DFT results

Compound & Case & Theory & Remark & Initial-state P 2p core-level binding-energy shift relative to the perfect crystal, averaged over 2 atoms 3.9 Å from the defect center [eV] & Initial-state Ga 2p core-level binding energy shift relative to the pristine crystal, averaged over 2 atoms at 4.1 Å from the defect center (lower value of 2 inequivalent site types at that distance) [eV] & Ga 2p BE(defective) − BE(pristine), initial state only, 2-atom mean for the higher-valued of 2 kinds of site at 4.1 Å from the defect centre [eV] & Initial-state P 2p core-level binding energy shift relative to the pristine crystal for an atom 4.4 Å from the defect center [eV] & Initial-state P 2p core-level binding-energy shift relative to the perfect crystal, averaged over 2 atoms 4.6 Å from the defect center [eV] \\
\hline
gallium phosphide & (V$_{\mathrm{P}}$–Mg$_{\mathrm{Ga}}$) defect complex, charge state -2 & r2SCAN & such values missed their lab check, which had only other elements; one k-point can split like atoms by about 0.3 eV & -0.82 & -0.72 & -0.61 & -0.57 & -0.46 \\